Calculated properties

| compound | space group | method | formation energy per atom [eV atom⁻¹] |
|---|---|---|---|
| LaCoPdSb<sub>2</sub> | P4/nmm | MACE-MPA-0 (machine-learned potential) | -0.7 |